Q: What does rev-vdW-DF2 give for solid Al(C9H18NO)(C7H13N)H2 (C9H18NO has SMILES CC1(C)CCCC(C)(C)N1[O-], C7H13N has SMILES C1CN2CCC1CC2) (molecular crystal, space group P21/m, 2 formula units per primitive cell)?
A: The density ρ is 1.121 g/cm^3 and the unique-axis length is 10.683 Å.

Task: estimate the r²SCAN+rVV10 result for Al0.67Sc0.33N (wurtzite), Gd content 8.33% of cation sites (stress-free, one quasi-random Al28Sc16Gd4N48 cell).
Answer: density ρ 3.974 g/cm^3, effective polar phonon frequency perpendicular to c 576 cm⁻¹ and effective polar phonon frequency along c 463 cm⁻¹

Task: estimate the r²SCAN+rVV10 result for polar orthorhombic (Pca21) ZrO2 with Sm on 6.25% of the cation sites and compensating vacancies on 1.56% of the O sites (stress-free, one quasi-random Zr30Sm2O63 cell).
Answer: density ρ 6.102 g/cm^3 and effective frequency of the polar phonons 295 cm⁻¹

Q: What does r²SCAN+rVV10 give for P42/nmc-phase HfO2 whose cation sites are 6.25% Sc and whose O sites are 1.56% vacant, the vacancies compensating the dopant (clamped to the polar phase's (111) plane at +1% biaxial strain, in its own lowest orientation, one quasi-random Hf30Sc2O63 cell) (remark: the tetragonal cell is distorted, and is tetragonal only on average)?
A: The density ρ is 10.104 g/cm^3 and the effective frequency of the polar phonons is 248 cm⁻¹.

Task: estimate the PBEsol result for amorphous W80C20 (melt-quenched) (remark: a learned potential made the glass).
Answer: density (ρ) 17.9 g/cm^3

Task: estimate the r²SCAN+rVV10 result for Pca2₁ HfO2 with In on 3.12% and Nb on 3.12% of the cation sites (stress-free, one quasi-random Hf30InNbO64 cell).
Answer: density ρ 10.324 g/cm^3 and effective frequency of the polar phonons 309 cm⁻¹

Task: estimate the PBEsol result for chemical (antisite) disorder in Ru2Al3 (I4/mmm) (long-range order parameter 0.75, where 1 is ordered and 0 random).
Answer: density ρ 6.84 g/cm^3 and (V − V_perfect)/V_perfect at equal number of lattice sites (uncertainty ≥ 0.5 pp) 2.0 %

Q: What does r²SCAN+rVV10 give for vacancy-compensated N-doped ZrO2 (monoclinic, P21/c) with 3.12% N on anion sites and 1.56% vacancies on O sites (clamped to the polar phase's (001) plane at 0% biaxial strain, in its own lowest orientation, Zr32O61N2 cell)?
A: The density ρ is 5.830 g/cm^3 and the effective frequency of the polar phonons is 353 cm⁻¹.

Task: estimate the r²SCAN+rVV10 result for polar orthorhombic (Pca21) HfO2 with In on 3.12% of the cation sites and Ta on 3.12% of the cation sites (stress-free, one quasi-random Hf30InTaO64 cell).
Answer: density ρ 10.464 g/cm^3 and effective frequency of the polar phonons 310 cm⁻¹

Task: estimate the PBEsol result for randomly placed Cu vacancies in CuAl (C2/m) (6.0 per 100 lattice sites, or 12% of the Cu sites).
Answer: density ρ 5.19 g/cm^3 and (V − V_perfect)/V_perfect at equal number of lattice sites (uncertainty ≥ 0.5 pp) -2.6 %

Task: estimate the r²SCAN+rVV10 result for vacancy-compensated Li-doped wurtzite ZnO (Li on 8.33% of cation sites, vacancies on 4.17% of O sites) (stress-free, one quasi-random Zn44Li4O46 cell).
Answer: density ρ 5.365 g/cm^3, effective polar phonon frequency perpendicular to c 402 cm⁻¹ and effective polar phonon frequency along c 388 cm⁻¹

Q: What does r²SCAN+rVV10 give for vacancy-compensated Sr-doped Pca2₁ HfO2, Sr on 3.12% of cation sites and vacancies on 1.56% of O sites ((001) film at -2% biaxial strain, one quasi-random Hf31SrO63 cell)?
A: The density ρ is 10.596 g/cm^3 and the effective frequency of the polar phonons is 324 cm⁻¹.

Task: estimate the r²SCAN+rVV10 result for Ga-substituted m-phase Hf0.5Zr0.5O2 (P21/c) with a Ga cation fraction of 6.25% and a compensating O-vacancy fraction of 1.56% (clamped to the polar phase's (001) plane at +3% biaxial strain, in its own lowest orientation, one quasi-random Hf15Zr15Ga2O63 cell).
Answer: density ρ 7.681 g/cm^3 and effective frequency of the polar phonons 336 cm⁻¹

Q: What does r²SCAN+rVV10 give for ZrO2:C (6.25 cat%) in the monoclinic P21/c phase (stress-free, one quasi-random Zr30C2O64 cell)?
A: The density ρ is 5.585 g/cm^3 and the effective frequency of the polar phonons is 359 cm⁻¹.

Q: What does r²SCAN+rVV10 give for ferroelectric Pca21-phase Hf0.5Zr0.5O2 with uncompensated V_O (1.56% of O sites) ((001) film at -2% biaxial strain, one quasi-random Hf16Zr16O63 cell)?
A: The density ρ is 8.487 g/cm^3 and the effective frequency of the polar phonons is 330 cm⁻¹.

Q: What does r²SCAN+rVV10 give for GaN (wurtzite), Lu content 33.3% of cation sites ((0001) film at -3% biaxial strain, one quasi-random Ga32Lu16N48 cell)?
A: The density ρ is 7.918 g/cm^3, the effective polar phonon frequency perpendicular to c is 534 cm⁻¹ and the effective polar phonon frequency along c is 489 cm⁻¹.

Task: estimate the r²SCAN+rVV10 result for polar orthorhombic (Pca21) ZrO2 with Zn on 3.12% of the cation sites and compensating vacancies on 1.56% of the O sites ((001) film at 0% biaxial strain, one quasi-random Zr31ZnO63 cell).
Answer: density ρ 5.969 g/cm^3 and effective frequency of the polar phonons 302 cm⁻¹

Q: What does r²SCAN+rVV10 give for HfO2:Ti (12.5 cat%) in the monoclinic P21/c phase (clamped to the polar phase's (111) plane at 0% biaxial strain, in its own lowest orientation, one quasi-random Hf28Ti4O64 cell) (remark: the monoclinic phase is strongly distorted)?
A: The density ρ is 9.401 g/cm^3 and the effective frequency of the polar phonons is 269 cm⁻¹.

Task: estimate the r²SCAN+rVV10 result for polar orthorhombic (Pca21) Hf0.5Zr0.5O2 ((001) film at 0% biaxial strain, one quasi-random Hf16Zr16O64 cell).
Answer: density ρ 8.272 g/cm^3 and effective frequency of the polar phonons 310 cm⁻¹

Task: estimate the rev-vdW-DF2 result for solid W(NtBu)2(py)2Cl2 (molecular crystal, space group Pna21, 4 formula units per primitive cell).
Answer: density ρ 1.715 g/cm^3, smallest unit cell dimension 8.897 Å, second largest of the lattice parameters a, b and c 14.827 Å and greatest of the three unit-cell edge lengths 16.303 Å

Task: estimate the rev-vdW-DF2 result for solid W(C12H18)(CO)3 (C12H18 has SMILES Cc1c(C)c(C)c(C)c(C)c1C) (molecular crystal, space group Pbca, 8 formula units per primitive cell, hypothetical packing copied from the Cr analogue).
Answer: density ρ 2.038 g/cm^3, smallest unit cell dimension 13.552 Å, second largest of the lattice parameters a, b and c 13.608 Å and greatest of the three unit-cell edge lengths 15.201 Å

Task: estimate the r²SCAN+rVV10 result for cation-anion co-doped m-ZrO2 (P21/c), Y on 12.5% of cation sites, F on 6.25% of anion sites (stress-free, one quasi-random Zr28Y4O60F4 cell).
Answer: density ρ 5.700 g/cm^3 and effective frequency of the polar phonons 342 cm⁻¹

Task: estimate the rev-vdW-DF2 result for solid Zn(C12H27N2Si)(Et) (C12H27N2Si has SMILES CC(C)(C)[N-][Si](C)(C)CN1CCCCC1) (molecular crystal, space group P-1, 2 formula units per primitive cell).
Answer: density ρ 1.265 g/cm^3

Q: What does r²SCAN+rVV10 give for P42/nmc-phase HfO2 whose cation sites are 6.25% Er and whose O sites are 1.56% vacant, the vacancies compensating the dopant (clamped to the polar phase's (111) plane at +2% biaxial strain, in its own lowest orientation, one quasi-random Hf30Er2O63 cell) (remark: the tetragonal cell is distorted, and is tetragonal only on average)?
A: The density ρ is 10.311 g/cm^3 and the effective frequency of the polar phonons is 255 cm⁻¹.